| crystal | case | method | remark | result |
|---|---|---|---|---|
| P-doped Σ27(115)[1-10] STGB in fcc Cu | Cu substitutional site, 1.4 Å off the boundary plane, 1 solute/1.00 nm² | r2SCAN meta-GGA | this method missed its lab check | energy of the segregated solute minus that of the solute on a substitutional site in bulk Cu -0.28 eV |
| Mg at the coincidence interface of Cu(001) with TiN(001) | one solute atom per 0.83 nm², matched at 13:9 surface cells, rotated by 33.7°, TiN strained by 1.5% and 1.5% | DFT (PBEsol) | not checked against measurements; an idealized interface, with no sites tried inside the TiN | E<sub>seg</sub> at the most favorable segregation site, relative to a substitutional site in bulk Cu (negative if bound) -0.72 eV |